DFT results

[DFT-LDA] K4WO5 in I4, +2% biaxial strain in the (110) plane: electron effective mass = 0.65 m_e
[r2SCAN+rVV10] MgSc2S4 in R-3m, on the lattice of MgAl2S4 (remark: doubtful): electron effective mass = 4.47 m_e
[rev-vdW-DF2] In2Ga2SSe3 in Pm, -2.4% biaxial strain in the (001) plane: electron effective mass = 0.13 m_e
[TASK] Al7P6Sb in Cm (remark: doubtful): electron effective mass = 0.32 m_e
[DFT (PBEsol)] ilmenite-type CdTiO3 (remark: doubtful): electron effective mass = 2.00 m_e
[DFT (r2SCAN)] Na2ThSb2 in P-3m1, +1.5% shear strain between [1-100] and [11-20] (remark: doubtful): electron effective mass = 0.64 m_e
[DFT (PBEsol)] SrCaTeO5 in P1: electron effective mass = 0.60 m_e
[HISS] C16H11ClO in P1, +2.25% uniaxial strain along [010] (remark: doubtful): electron effective mass = 5.33 m_e